Calculated properties

We ran DFT (LDA) on Al3 Co4 Ga1 (Im-3m, No. 229) and found that its average DOS within approximately ±0.4 eV of the Fermi level is 0.446 states/eV per atom and its formation energy referenced to the Pm-3m phases of CoGa and CoAl is -2.903 meV/atom.
We ran revPBE on C1 Ge2 Si3 (Cm, No. 8) and found that its average DOS within approximately ±0.4 eV of the Fermi level is 0.089 states/eV per atom.
When Ge-IV is calculated with DFT (LDA), the average DOS within approximately ±0.4 eV of the Fermi level is 0.204 states/eV per atom.
When the neutral Ge(i) defect in C5 Ge1 Si6 (Pmm2, No. 25) (48-site supercell) is calculated with r2SCAN+rVV10, the average DOS within approximately ±0.4 eV of the Fermi level is 0.085 states/eV per atom.
When a neutral F interstitial in TaWS4 (P-6m2) (24-atom cell) is calculated with PBE+D3(BJ) (remark: doubtful), the average DOS within approximately ±0.4 eV of the Fermi level is 0.155 states/eV per atom.
We ran DFT-PBEsol on the O(P) defect (site 2 of 2) in As1 Nb4 P3 (C2, No. 5) (x_O = 8.33%) and found that its average DOS within approximately ±0.4 eV of the Fermi level is 0.286 states/eV per atom.
When the neutral V(O) defect (next to 2 Ir and 1 Rh) in Ir1 O4 Rh1 (Cmmm, No. 65) (24-site supercell) is calculated with DFT-PBE, the average DOS within approximately ±0.4 eV of the Fermi level is 0.474 states/eV per atom.
We ran WC on Sc substituting for Hf in HfTaNbC3 (P-3m1) (1 in 6) and found that its average DOS within approximately ±0.4 eV of the Fermi level is 0.277 states/eV per atom.
When C1 Hf2 N2 Zr1 (C2, No. 5) is calculated with DFT-PBEsol, the average DOS within approximately ±0.4 eV of the Fermi level is 0.252 states/eV per atom.
When Li9Al4 (P-1) is calculated with DFT-PBEsol, the average DOS within approximately ±0.4 eV of the Fermi level is 0.264 states/eV per atom.
When CoNiSi4 (P4/mmm) is calculated with DFT-PBEsol, the average DOS within approximately ±0.4 eV of the Fermi level is 0.189 states/eV per atom.
We ran DFT (r2SCAN) on N substituting for C (next to 1 Nb and 3 Si) in NbSi2C3 (P3m1) (1 in 12) and found that its average DOS within approximately ±0.4 eV of the Fermi level is 0.328 states/eV per atom.